Simulation summary

PET-OMAD-S (machine-learned potential) run on tetragonal VSi₅C₆ (P4̄m2) (remark: without LO-TO splitting) finished: maximum zone-center phonon frequency (no LO-TO splitting) = 885 cm⁻¹
PBE run on InHF2 (P4/mmm), -2.4% biaxial strain in the (001) plane finished: directional harmonic mean hole mass ⟨1/mh*⟩⁻¹ = 0.582 m_e
revPBE run on trigonal GeSi₃ (P3m1), at 1 GPa finished: calculated Eg^dir = 0.650 eV
HSE06 run on KScZr2O6 (P4/mmm) finished: calculated Eg^dir = 3.441 eV